r2SCAN gives half-Heusler ZrPdSn (under biaxial strain of +2% in the (111) plane) a computed E$_g$^dir of 1.141 eV.
PBEsol predicts that CsTlIn$_2$I$_4$ (cesium thallium indium iodide) (No. 10) (uniaxially strained by -0.5% along [010]) has a computed E$_g$^dir of 1.833 eV.
HSE06 gives Cs$_2$KRbCa$_4$Sb$_4$ (No. 107) a computed E$_g$^dir of 2.244 eV.
PBEsol gives Cs2NaRhF6 (Fm-3m) (+4.5% biaxial strain in the (001) plane) a computed E$_g$^dir of 1.825 eV.
HSE06 predicts that ZnAl$_2$O$_4$ spinel (No. 227) (under biaxial strain of -3% in the (110) plane) has a computed E$_g$^dir of 6.055 eV.
HSE06 predicts that monoclinic Ag$_2$CO$_3$ (at 4 GPa) has a computed E$_g$^dir of 2.718 eV.
HSE06 gives Mg2SiO4 (I-42d) (at 1.5 GPa) a computed E$_g$^dir of 6.743 eV. When Mg2SiO4 (forsterite, olivine, Pnma) at ambient pressure is measured, the band gap is 8.8 eV (approximate).
mBJ predicts that Zn3In2O6 (R3m) (+3% biaxial strain in the (0001) plane, other dimensions held) has a computed E$_g$^dir of 2.221 eV. Experimentally, unstrained Zn3In2O6 (lamellar, wurtzite-type ZnO slabs interspersed with InO3 lamella, R-3m) has a band gap of 2.6 eV.